r2SCAN+rVV10 run on (10-10) face of AlN with all outermost Al singly NH2-terminated and all outermost N singly H-terminated, reaction N-H* + SiH2(NEt2)2 → N-SiH2(NEt2)* + HNEt2 (first ligand exchange), 0.93 nm² surface cell (remark: crowded by its periodic images) finished: ΔZPE (adsorbed reactants → transition state) = -0.05 eV, ΔZPE (separated reactants → transition state) = -0.04 eV
r2SCAN with HSE06 band edges run on CaF2 (Fm-3m), cadmium atom occupying a calcium lattice site (remark: the host's gap may be too narrow) finished: E(0/-2) - E_VBM = 7.83 eV, E_CBM - E(0/-2) = 1.62 eV
r2SCAN+rVV10 on r2SCAN geometries run on interstitial Co in a-SiCN:H with 21 at.% H, charge state +1, averaged over cells (remark: not checked against measurements; the glass is a bond-switching model; the guest binds to a flaw of the glass in some cells; the glass settles at the lowest site, which raises the barrier; a lower path may be missing) finished: Em for migration 10 Å away from the lowest-energy site = 2.77 eV
ωB97M-V//r2SCAN+rVV10 run on hydroxylated m-HfO2(-111) with 2.3 terminal and 2.3 bridging OH groups per nm², reaction O-Si(OEt)3* + H2O → O-Si(OH)(OEt)2* + EtOH (co-reactant's ligand exchange; following O-H* + Si(OEt)4 → O-Si(OEt)3* + EtOH; the grafted Si is bonded to two O of the surface), surface cell area 1.31 nm² (remark: r2SCAN+rVV10 missed its lab check on barriers; a higher saddle may lie on the way; other bonds change too; the barrier may be largely the molecule's release from another site) finished: ΔE‡_rev (adsorbed products) = 0.66 eV